DFT (LDA) gives triclinic Mg5Zn3Se6Te2 in P1, triclinic (ordered P1 structure with 54% unlike-atom pairs) an atomic volume of 25.5 Å³/atom.